- S substituting for Al at the coincidence interface of RuAl(110) with O-terminated α-quartz SiO2(0001), substituting on the most open Al site, one solute atom per 1.26 nm², matched at 10:6 surface cells, rotated by 0°, SiO2 strained by 1.1% and -1%: r2SCAN (remark: not checked against measurements; an idealized interface, with no sites tried inside the SiO2; the partner has distorted; may not be fully relaxed; the host has moments that may be an artifact; the interface was relaxed in a higher electronic state) E_seg vs. substitutional solute in bulk RuAl (E_seg < 0: segregation favored) -0.67 eV